clean TiN(100) vs. a-SiO2 with 4.1 OH/nm², initial uptake of RuO4 after the inhibitor pivalic acid (100 Pa; a layer with a one-molecule gap in each cell wherever it stays), partial pressure of the precursor: 10 Pa by transition-state theory on rev-vdW-DF2//r2SCAN+rVV10 (no better than guessing on published processes) (remark: this method missed its lab check on sticking probabilities; first steps on ideal surfaces, not a film's selectivity; one patch of a glass that a learned potential made; the slab has a lower form; this approach missed its lab check on selectivity; uptake on TiN(100) is rough) → decades of uptake selectivity, TiN(100) over SiO2, at 150 °C 13.9